Q: What does r2SCAN+U give for trigonal CrYSbO6 (P312, trigonal)?
A: The max. atomic moment is 1.73 μB, the saturation magnetic polarisation Js is 0.00 T and the magnetic energy difference ΔE = E_other − EFM (lowest-energy other order) is -1 meV per magnetic atom.